Calculated properties

Compound, Symmetry, System, Theory, Remark, Result
monoclinic Cu2TaO4, No. 14, -, DFT (r2SCAN), -, heat of formation -1.8 eV/atom
monoclinic Mg3V2O5, No. 12, bands: r2scan, constrained RPA (on r2SCAN's bands without spin), -, cRPA Hubbard U for the frontier d bands 5.2 eV; on-site exchange interaction J of the frontier d bands in the constrained random-phase approximation 0.46 eV; correlation strength U/W of the frontier d bands from constrained RPA 1.91; energy cost of moving an electron between two ions divided by the hopping broadening of its orbitals 2.27
monoclinic PtIn2Se5, No. 15, -, r2SCAN+rVV10, -, heat of formation -0.6 eV/atom
Ce2Cl4F, Ama2, -, r2SCAN+U, -, V/N 28 Å^3/atom
tetragonal Ag2CrSi, No. 129, -, DFT (r2SCAN), -, heat of formation 0.0 eV/atom
monoclinic Sc2ZrO5, No. 14, -, DFT (r2SCAN), -, V/N 12 Å^3/atom
tetragonal Ba8Se5S2, No. 139, -, r2SCANh, -, V/N 38 Å^3/atom
orthorhombic NaZnBi, No. 62, (013) surface plane, r2SCAN+rVV10, -, surface energy 0.5 J/m2
tetragonal SrW5Si3, No. 139, -, DFT (r2SCAN), -, net spin moment 0.0 Bohr magnetons per atom
tetragonal RuIr2O6, No. 136, -, DFT (r2SCAN), -, bulk elastic modulus 284 GPa
triclinic Cu3HgMnSbO6, No. 1, start: r²SCAN+U, G0W0@r2SCAN+U with spin-orbit coupling, -, energy separation between spin-up and spin-down CBMs from one-shot GW on r2SCAN+U with spin-orbit interaction 0.00 eV
tetragonal Fe3TiN4, No. 121, -, DFT (r2SCAN), -, V/N 11 Å^3/atom
SrCoO(AsO4), C2/c, -, r2SCAN+U, -, maximum atomic magnetic moment μ_max 2.83 μ_B; J_s 0.00 T; energy gain of the FM state over the most stable alternative spin configuration -201 meV per magnetic atom
LaCoHf2N4, P-3m1, -, DFT (r2SCAN), the magnetic order is undecided, net spin moment 0.0 Bohr magnetons per atom
hexagonal Mn3CoAl10, No. 194, -, DFT (r2SCAN), -, volumetric mass density 4.09 g cm⁻³; formation energy with respect to competing phases -7 meV/atom; cohesive energy of the solid 3.88 eV/atom; electronic DOS g(E_F) 0.35 per eV per atom
tetragonal LaFeGa6, No. 123, -, DFT (r2SCAN), -, heat of formation -0.4 eV/atom